One impact of a neutral 8 eV He atom on adsorbate-free W(100) (incident along the normal, on a line that passes 1.16 Å from W at the top and 1.63 Å from W at the top, slab at 0 K) was studied in r2SCAN molecular dynamics (remark: not checked against measurements; one trajectory, not a mean), where its kinetic energy of the scattered He equals 7.10 eV, its E_f/Ei of the scattered He equals 88.8 %, its θf (scattered He, from normal) equals 34 ° and its He scattering angle on reflection (0 = undeflected) equals 146 °.